First-principles data

| compound | case | theory | remark | result |
|---|---|---|---|---|
| bare Rh(111) | reaction OH* → O* + H* (ligand's decomposition on a metal; following H2O → OH* + H), 0.99 nm² cell | r²SCAN+rVV10 | r2SCAN+rVV10's magnetism here may be an artefact | ZPE correction to Ea -0.20 eV; ZPE contribution to the reaction energy ΔE -0.11 eV |
| aqueous oxidation of the Si-H bond of Si(OH)-H on an edge of a ten-atom cage cut from silicon and capped with H, as on a (100) face (a cluster model of silicon) by peracetic acid | explicit solvation by 3 extra waters, 1 molar etchant, oxidation in more than one elementary step | ωB97M-V/C-PCM//B3LYP-D4 | this method missed its lab check | ΔG(separated reactants → reactant complex) at 25 °C 22.0 kJ mol⁻¹; free energy of TS1 with respect to the isolated reactants at 25 °C (Si–O formation with 3 H transfers) 85.2 kJ mol⁻¹; relative Gibbs energy of the intermediate adduct (25 °C, separated reactants taken as zero) 37.9 kJ mol⁻¹; Gibbs energy of the second transition state relative to the separated reactants (H-O forms, Si-H breaks, O-O breaks and 3 H transfers, 25 °C) 109.6 kJ/mol; product-complex free energy at 25 °C, referenced to the free reactants -413.6 kJ mol⁻¹ |